Calculated properties

## trivalent silicon center bonded to one Si and two O atoms near the interface in SiO$_{2}$-covered Si$_{0.75}$Ge$_{0.25}$(110) strained to match Si, 1.4 Å into the amorphous SiO2 from interface 1, total charge 0, reaction: Si-H + HF → Si-F + H2
HISS results
remark: one path at one site in one model; the products have a lower arrangement; not checked against measurements
energy of the final state relative to the neutral passivated site alone and HF in the gas: -0.85 eV

## Si$_{2}$N$_{2}$O on (001)-oriented Si, Si dangling bond (backed by three Si, a centre of the Pb family) near the interface, 0.8 Å into the Si from interface 1, total charge 0, reaction: Si-H + HF → Si-F + H2
HISS results
remark: one path at one site in one model; an end point may not be fully relaxed; not checked against measurements
energy of the final state relative to the neutral passivated site alone and HF in the gas: -0.15 eV
reaction energy from separated reactants to separated products: -0.74 eV